Simulation summary

Compound & Space group & Functional & Mean hole effective mass m$_{h}$* [mₑ] & measured \\
\hline
orthorhombic zinc germanium phosphide & Pmc2$_{1}$ & r2SCAN, averaged at 300 K & 0.38 & ZnGeP2 (I-42d): hole mass = 0.5 m_e (260 to 430 K, transport) \\